Calculated properties

- CdInSbSe (space group R3m, rhombohedral): HSE volume 32.2 Å³ per atom
- LaSbAs2O8 (space group I-4, tetragonal): GGA-PBEsol volume 12.6 Å³ per atom
- Cs3F2Cl (space group P-3m1): MS1 volume 32.9 Å³ per atom
- ordered Mg0.5Zn0.5PbBr4 (space group C2/m, monoclinic), -4.5% [010] uniaxial strain: rVV10 volume 30.2 Å³ per atom